{"compound": "pair of neutral O and Te atoms in vacuum", "system": "vs. Ecm, classical scattering on the repulsive part of V(r), lowest state found", "method": "scalar-relativistic MP2", "remark": "not checked against measurements", "elastic momentum-transfer cross section Qm at 100 eV [Å²]": 3.15, "elastic momentum-transfer cross section Qm at 300 eV [Å²]": 1.88, "elastic momentum-transfer cross section Qm at 1000 eV [Å²]": 0.914, "elastic momentum-transfer cross section Qm at 3000 eV [Å²]": 0.416}
{"compound": "InGaZnO4 (amorphous, quench rate = 270 K/ps)", "system": "Ga atom (bonded to 5 O; 3.83 Å from the defect) at an O vacancy (charge 0; the missing O was bonded to 1 In, 2 Ga and 1 Zn; nearest metals In at 1.2 Å, Ga at 1.7 Å, Ga at 2.3 Å, Zn at 2.6 Å and In at 3.6 Å)", "method": "r²SCAN", "remark": "not checked against measurements; a learned potential made the glass; with the core hole its sign may differ", "Ga 1s binding energy shift without final-state effects, relative to the Ga average in the defect-free film [eV]": 0.19, "initial-state Ga 1s core-level binding energy shift relative to the same atom in the defect-free structure [eV]": 0.10}
{"compound": "non-crystalline In–Ga–Zn oxide with [In]:[Ga]:[Zn] = 2:1:2", "system": "O atom (bonded to 2 In and 1 Zn; 3.16 Å from the defect) at an O vacancy holding one H (charge +1; as H on metal; the missing O was bonded to 3 In and 1 Zn; nearest metals Zn at 1.8 Å, In at 2.2 Å, In at 2.4 Å, In at 2.6 Å and In at 3.2 Å)", "method": "LAK on r2SCAN geometries", "remark": "such values missed their lab check; a learned potential made the glass", "¹⁷O quadrupolar coupling constant C_Q [MHz]": 4.39}
{"compound": "NCH2CHN(a) → NCHCHN(a) + H(a) on NiAl(110)-Al/Ni", "method": "harmonic transition-state theory on r2SCAN+rVV10//rev-vdW-DF2", "remark": "the same calculation in rev-vdW-DF2 missed its lab check on barriers", "log10(kf/s⁻¹) at 200 °C": 5.1, "log10(kf/s⁻¹) at 300 °C": 6.6, "log10(kf/s⁻¹) at 400 °C": 7.6, "log10(k_rev/s⁻¹) at 300 °C, per site at unit coverages": 3.9}